First-principles data

the aqueous equilibrium [Sn(NH3)2(H2O)2]²⁺ + NH3 ⇌ [Sn(NH3)3(H2O)2]²⁺ was studied in PBE0-D3(BJ)/SMD//B3LYP-D4 with 12 explicit outer waters (remark: the same calculation in ωB97M-V/SMD missed its lab check; the method's mean absolute error on like measurements is 2.2 log units), where its log K for binding at 25 °C equals 2.4. the gas-phase reaction SiCl3(CH2CH2CH3) + Si(O)(OSiH3)3 → SiCl3(CHCH2CH3) + Si(OH)(OSiH3)3 (second reactant: a molecular model of a non-bridging oxygen, which is an Si-O radical; surface modeled: silica) was studied in PBE0-D3(BJ)//ωB97X-D3(BJ) (remark: not checked against measurements), where its Δ_rH(298 K) equals -98.9 kJ/mol. the helium–indium neutral-atom pair in isolation (lowest-energy state found, with respect to the isolated atoms) was studied in scalar-relativistic Hartree-Fock (remark: not checked against measurements), where its interatomic potential energy U(r) at r = 0.3 Å equals 863.9 eV, its interatomic potential energy U(r) at r = 0.35 Å equals 595.4 eV, its interatomic potential energy U(r) at r = 0.4 Å equals 420.2 eV, its interatomic potential energy U(r) at r = 0.45 Å equals 304.1 eV, its interatomic potential energy U(r) at r = 0.5 Å equals 225.9 eV and its interatomic potential energy U(r) at r = 0.6 Å equals 133.5 eV. V_{Hf} in m-HfO2 (q = -1, S = 1/2, approximately C1 symmetry) was studied in PBEsol on HSE06 geometries (remark: the state is in doubt), where its net unpaired spin on all hafnium atoms combined equals 0.00 electrons and its net unpaired spin on all oxygen atoms combined equals 1.00 electrons. C_{Si}-Co_{i} in diamond cubic Si in Fd-3m (q = 0, S = 1/2, approximately C_2v symmetry) was studied in DD-PBE0 on HSE06 geometries, where its net unpaired spin on all carbon atoms combined equals -0.02 electrons, its net unpaired spin on all cobalt atoms combined equals 0.93 electrons and its net unpaired spin on all silicon atoms combined equals 0.09 electrons. The etch step (*N)2(*NH)SiF + H2O(g) → (*N)(*NH)SiF(OH) + *NH (H2O breaking the Si-N back bond (to *N)) on β-Si3N4(0001) with 6.0 OH and 6.0 NH per nm² (1.50 nm² cell) was studied in r2SCAN+rVV10 (remark: the saddle covers only a later part of the step; the saddle may be that of another motion; the surface is metastable, as it has a lower form; charges from the smooth valence density), where its sum of the Bader charges of the atoms from the gas phase at the TS equals -0.32 e. Cl on O's site next to N on O's site in α-Al2O3 in R-3c (charge 0) was studied in r²SCAN, where its Al Bader charge (one atom, 3.0 Å from the defect center) equals 2.49 e, its O Bader charge (one atom, 3.2 Å from the defect center) equals -1.68 e, its Al Bader charge (one atom, 3.2 Å from the defect center) equals 2.49 e, its O Bader charge (one atom, 3.5 Å from the defect center) equals -1.67 e, its O Bader charge (mean of 2 atoms, 3.6 Å from defect centre) equals -1.67 e and its O Bader charge (one atom, 4.1 Å from the defect center) equals -1.67 e. Within PBEsol + dilute-defect thermodynamics, Al3V in I4/mmm (0.2 at.% excess Al, D022 structure) (remark: the same calculation in r2SCAN missed its lab check on diffusion in compounds) is found to have an in-plane (⟂ c) effective diffusion activation energy at 300 °C, Al vacancy mechanism, including formation and migration terms of 2.91 eV, a Q_eff for basal-plane diffusion via V vacancies at 300 °C, E_f + E_m of 3.70 eV, an Arrhenius activation energy of D_⊥c for the V antisite-vacancy pair at 300 °C, including defect formation and migration of 5.99 eV and a Q_eff (E_f + E_m) for diffusion via Al interstitials, ⊥ c, 300 °C of 5.34 eV. Within harmonic transition-state theory on r2SCAN+rVV10//rev-vdW-DF2, the reaction Mo((CH3)3CN)2(N(CH3)2)* → Mo((CH3)3CN)2* + N(CH3)2* on Mo/N-terminated β-Mo2N(001) (remark: the same calculation in rev-vdW-DF2 missed its lab check on barriers; the program warned about an electronic state) is found to have a base-10 logarithm of the forward reaction rate constant in s⁻¹ at 200 °C of 6.2, a base-10 logarithm of the forward reaction rate constant in s⁻¹ at 300 °C of 7.6, a base-10 logarithm of the forward reaction rate constant in s⁻¹ at 400 °C of 8.5 and a log10(k_rev/s⁻¹) at 300 °C, per site at unit coverages of 5.3. Within GGA-PBEsol, a 5-atom W cluster on Ta(110) (lowest form found, unreacted with the surface) (remark: the same calculation in r2SCAN+rVV10 missed its lab check) is found to have an energy released per atom when isolated adatoms aggregate into the cluster (positive if exothermic) of 0.71 eV, an energy to remove one atom from the cluster as an isolated adatom of 0.76 eV, a formation energy per atom relative to the bulk metal of 1.20 eV, a mean adsorption energy per atom relative to free atoms (positive = exothermic) of 7.95 eV and an energy cost of dividing into two surface-bound clusters with 3 and 2 atoms of 1.45 eV. the dissociation of adsorbed CH2NC into adsorbed CHNC and H on Ni(111) was studied in harmonic transition-state theory on r2SCAN+rVV10//rev-vdW-DF2 (remark: the same calculation in rev-vdW-DF2 missed its lab check on barriers), where its base-10 logarithm of the forward reaction rate constant in s⁻¹ at 200 °C equals 8.1, its base-10 logarithm of the forward reaction rate constant in s⁻¹ at 300 °C equals 8.7, its base-10 logarithm of the forward reaction rate constant in s⁻¹ at 400 °C equals 9.2 and its log10(k_rev/s⁻¹) at 300 °C, per site at unit coverages equals 8.8. GaN, layered hexagonal, buckling suppressed by constraint, Y dopant on 25% of cation sites (zero pressure, one Ga36Y12N48 SQS) was studied in HSE06 on r2SCAN+rVV10 geometries (remark: not checked against measurements), where its VBO vs. wurtzite phase, anion-site alignment equals 0.71 eV and its conduction band minimum relative to that of the wurtzite phase, anion-aligned equals -0.14 eV. CH3C(CH3)CH3 on Hf/N-terminated HfN(100) was studied in RPBE//rev-vdW-DF2 (remark: the same calculation in rev-vdW-DF2 missed its lab check; the program warned about an electronic state), where its formation energy w.r.t. CH4(g) + H2(g) equals 3.04 eV. an isolated pair of neutral K and Xe atoms (lowest electronic state found, relative to the separate atoms) was studied in scalar-relativistic r2SCAN (remark: not checked against measurements), where its interatomic potential energy U(r) at r = 0.25 Å equals 10513.1 eV, its interatomic potential energy U(r) at r = 0.3 Å equals 6869.4 eV, its interatomic potential energy U(r) at r = 0.35 Å equals 4637.3 eV, its interatomic potential energy U(r) at r = 0.4 Å equals 3264.1 eV, its interatomic potential energy U(r) at r = 0.45 Å equals 2382.5 eV and its interatomic potential energy U(r) at r = 0.5 Å equals 1790.2 eV. two-layer SnS2 with antiparallel alignment and atomic planes ordered AbC AcB from bottom to top (P_⊥ = 8 GPa, sites bottom → top, anions uppercase) was studied in r2SCAN+rVV10 (remark: not checked against measurements), where its d_int (distance between the layers' facing atomic planes) equals 2.416 angstrom, its electrostatic potential offset between vacuum plateaus (top minus bottom) equals 78.5 mV, its frequency of the shearing vibration between rigid layers equals 41.8 1/cm, its LB mode frequency (rigid-layer approximation) equals 70.0 1/cm, its change in average atomic-site electrostatic potential from the bottom layer to the top layer equals 76.8 mV and its Δn_e transferred from the lower to the upper layer equals -2.97 ×10¹² cm⁻². Ti_{Zn} in wurtzite ZnO (charge state +2, free-carrier scattering neglected, defect concentration 1 × 10²⁰ cm⁻³, directionally averaged) was studied in PBEsol (partly with r2SCAN force constants) + T-matrix and Boltzmann transport (remark: the same calculation in r2SCAN missed its lab check on dopants that give free carriers), where its lattice thermal conductivity at 300 K with defect scattering from the mass difference only equals 45.4 W/m·K. an isolated pair of neutral Cd and In atoms (lowest electronic state found, relative to the separate atoms) was studied in scalar-relativistic CCSD(T) (remark: not checked against measurements; less sure, as one determinant describes the pair poorly), where its interatomic potential energy U(r) at r = 1.1 Å equals 180.4 eV. Within r2SCAN+rVV10, a Ge atom (bonded to 2 N) of gaseous bis(bis(trimethylsilyl)amido)germanium (Ge(hmds)2) (in the isolated-molecule limit) is found to have an interatomic distance between bonded Ge and N atoms of 1.88 angstrom. Within harmonic transition-state theory on rev-vdW-DF2, the reaction cyclo[CH2CH2CHCHCH]* → CpH* + H* on Si/Ti-terminated C54-TiSi2(131) (axes a < b < c) (remark: this method missed its lab check on barriers) is found to have a base-10 logarithm of the forward reaction rate constant in s⁻¹ at 200 °C of 9.5, a base-10 logarithm of the forward reaction rate constant in s⁻¹ at 300 °C of 10.1, a base-10 logarithm of the forward reaction rate constant in s⁻¹ at 400 °C of 10.6 and a log10(k_rev/s⁻¹) at 300 °C, per site at unit coverages of 10.0. MoCl5 adsorbed on a full inhibitor layer of ethanol (bound by EtOH → C2H5O* + ½ H2; 4.7 per nm²) on bare Cu(111) (1.48 nm² cell, gas at 10 Pa) was studied in transition-state theory on rev-vdW-DF2//r2SCAN+rVV10 (remark: not checked against measurements; the inhibitors move aside, over an unknown barrier; with estimated vibrations), where its log10 of the equilibrium fractional coverage by the intact molecule at 400 °C, ignoring reactions equals 0.0. Within ωB97M-V//r2SCAN+rVV10, atomic H adsorbed on GaAs(110), with one OH on each top Ga and one H on each top As (coverage 0.74 per nm², reacted: OH2 (with OH from the surface, unbound)) (remark: not checked against measurements; the surface is metastable, as it has a lower form; other products may be lower) is found to have a reactive chemisorption energy, gas-phase reference (negative = exothermic) of -1.45 eV. Within DFT-LDA, lutetium-doped wurtzite AlN (16.7% of cation sites) (film orientation (0001), +3% biaxial strain, single quasi-random Al40Lu8N48 supercell, mono-domain) (remark: the same calculation in r2SCAN+rVV10 missed its lab check) is found to have a d33,eff of a clamped film along the film normal of 13.56 pm/V. The reaction O-H* + HfCp(NMe2)3 → O-Hf(C5H5)(NMe2)2* + HNMe2 (with further changes of bonds; HfCp(NMe2)3 = (cyclopentadienyl)tris(dimethylamido)hafnium) on TiN(111), with a full layer of O in the places of the next N, and H on one O in three (0.93 nm² cell) was studied in rev-vdW-DF2//r2SCAN+rVV10 (remark: not checked against measurements; other bonds change too), where its energy of the separated products relative to the separated reactants equals -3.06 eV. Mg migration by the vacancy mechanism in RuAl in Pm-3m (on Ru's site, paired with a vacancy of Ru) was studied in r²SCAN, where its Q_B(Mg, TS) from Bader charge analysis equals 1.57 e, its m_Mg at the TS equals 0.0 μB, its transition-state relaxation volume equals 8.1 Å³, its closest Mg-Al contact in the saddle-point configuration equals 2.71 angstrom and its closest Mg-Ru contact in the saddle-point configuration equals 2.86 angstrom.